Computed values

Formula	Symmetry	System	Method	Result
(110)-oriented monoclinic La2Fe2P2N surface	C2/m	t_film = 3.5 Å	PBEsol+DMFT	largest persistent d-electron local moment in the paramagnet 0.894 μB; highest instantaneous on-site magnetic moment of the d electrons 1.971 μB; quasiparticle mass renormalization 1.759
Mo3VS3Se5	P3m1	Sb substituting for Se (site 4 of 5), 1 in 15	PBEsol+DMFT	largest persistent d-electron local moment in the paramagnet 0.546 μB; highest instantaneous on-site magnetic moment of the d electrons 1.834 μB
triclinic BaCrSn2F8	P-1	-	PBEsol+DMFT	largest persistent d-electron local moment in the paramagnet 3.884 μB; highest instantaneous on-site magnetic moment of the d electrons 3.923 μB
tetragonal Ru2Ir3Zn	P4/mmm	Mn dopant on a Ru site, 25% Mn-doped	PBEsol+DMFT	largest persistent d-electron local moment in the paramagnet 1.387 μB; highest instantaneous on-site magnetic moment of the d electrons 2.465 μB
(11-20)-oriented hexagonal TaNiGa surface	P-6m2	t_film = 4.1 Å	PBEsol+DMFT	largest persistent d-electron local moment in the paramagnet 0.091 μB; highest instantaneous on-site magnetic moment of the d electrons 1.051 μB; quasiparticle mass renormalization 1.128
tetragonal Sc4Rh3Cu	P4/mmm	neutral Cu-on-Sc antisite defect (14-fold site), calculated in a cell of 32 atoms	PBEsol+DMFT	largest persistent d-electron local moment in the paramagnet 0.025 μB; highest instantaneous on-site magnetic moment of the d electrons 1.177 μB
tetragonal Rh3Pt5	I4/mmm	-	PBEsol+DMFT	largest persistent d-electron local moment in the paramagnet 0.230 μB; highest instantaneous on-site magnetic moment of the d electrons 1.315 μB
monoclinic Y2C3N6	C2/m	Ru dopant on an Y site, substitution level 1/6	PBEsol+DMFT	largest persistent d-electron local moment in the paramagnet 0.885 μB; highest instantaneous on-site magnetic moment of the d electrons 1.447 μB
Zr2TiCN2	P3m1	Sn substituting for Zr (next to 3 C and 3 N), 1 in 8	PBEsol+DMFT	largest persistent d-electron local moment in the paramagnet 0.095 μB; highest instantaneous on-site magnetic moment of the d electrons 1.451 μB
trigonal TiCoGe	P31m	Mo dopant on a Ge site (next to 3 Co and 6 Ti), substitution level 1/9	PBEsol+DMFT	largest persistent d-electron local moment in the paramagnet 0.177 μB; highest instantaneous on-site magnetic moment of the d electrons 1.770 μB
rhombohedral Mg5Ni3O8	R-3m	neutral Ni-on-Mg antisite defect (site 1 of 3), calculated in a cell of 32 atoms	PBEsol+DMFT	largest persistent d-electron local moment in the paramagnet 1.888 μB; highest instantaneous on-site magnetic moment of the d electrons 1.915 μB
NbRh	P4/mmm	-	PBEsol+DMFT	largest persistent d-electron local moment in the paramagnet 0.110 μB; highest instantaneous on-site magnetic moment of the d electrons 1.728 μB
Ti2TaMn3	P4/mmm	(110) surface, 4.2 Å film	PBEsol+DMFT	largest persistent d-electron local moment in the paramagnet 0.896 μB; highest instantaneous on-site magnetic moment of the d electrons 2.191 μB; quasiparticle mass renormalization 1.558
cubic V2W	Fd-3m	Fe dopant on a W site, 12.5% Fe-doped	PBEsol+DMFT	largest persistent d-electron local moment in the paramagnet 1.672 μB; highest instantaneous on-site magnetic moment of the d electrons 2.333 μB
PtPd5GeSi2	Amm2	(010) surface, 5.6 Å film	PBEsol+DMFT	largest persistent d-electron local moment in the paramagnet 0.011 μB; highest instantaneous on-site magnetic moment of the d electrons 0.744 μB; quasiparticle mass renormalization 1.014
(111)-oriented cubic Ti6Al2C surface	Fm-3m	t_film = 4.7 Å	PBEsol+DMFT	largest persistent d-electron local moment in the paramagnet 0.358 μB; highest instantaneous on-site magnetic moment of the d electrons 1.656 μB; quasiparticle mass renormalization 1.280
tetragonal KMnCl3	I4/mcm	Br dopant on a Cl site (2-fold site), substitution level 1/24	PBEsol+DMFT	largest persistent d-electron local moment in the paramagnet 4.865 μB; highest instantaneous on-site magnetic moment of the d electrons 4.878 μB
monoclinic RuCo2NiAl4	C2	Ir dopant on a Ru site, substitution level 1/4	PBEsol+DMFT	largest persistent d-electron local moment in the paramagnet 0.236 μB; highest instantaneous on-site magnetic moment of the d electrons 1.340 μB
hexagonal Zr6CoSn2	P-62m	neutral Co-on-Sn antisite defect, calculated in a cell of 27 atoms	PBEsol+DMFT	largest persistent d-electron local moment in the paramagnet 0.366 μB; highest instantaneous on-site magnetic moment of the d electrons 1.516 μB
tetragonal TiPtAu	I4mm	-	PBEsol+DMFT	largest persistent d-electron local moment in the paramagnet 0.106 μB; highest instantaneous on-site magnetic moment of the d electrons 1.570 μB; quasiparticle mass renormalization 1.119
hexagonal Co6SiGe2	P-62m	Sb dopant on a Ge site, substitution level 1/6	PBEsol+DMFT	largest persistent d-electron local moment in the paramagnet 0.515 μB; highest instantaneous on-site magnetic moment of the d electrons 1.473 μB
orthorhombic MnO2	Pnnm	-	PBEsol+DMFT	largest persistent d-electron local moment in the paramagnet 2.882 μB; highest instantaneous on-site magnetic moment of the d electrons 3.088 μB
rhombohedral Sb2Te3	-	Mn dopant on a Sb site, substitution level 1/14	PBEsol+DMFT	largest persistent d-electron local moment in the paramagnet 4.718 μB; highest instantaneous on-site magnetic moment of the d electrons 4.751 μB
(10-10)-oriented hexagonal Zr3CoAl3Sn2 surface	P-62m	t_film = 12.1 Å	PBEsol+DMFT	largest persistent d-electron local moment in the paramagnet 0.236 μB; highest instantaneous on-site magnetic moment of the d electrons 1.410 μB; quasiparticle mass renormalization 1.133